Compound & Space group & Theory & Remark & Mixing enthalpy with respect to I4/mmm K3H2F and I4/mmm Na3H2F [meV per atom] \\
\hline
K2NaH2F & Cmcm & hybrid DFT (HSE06) & doubtful: it includes the strain energy of another functional's geometry & 31.27 \\
ordered K0.5Na2.5H2F & Cmmm, No. 65 & hybrid DFT (HSE06) & doubtful: it includes the strain energy of another functional's geometry & 32.45 \\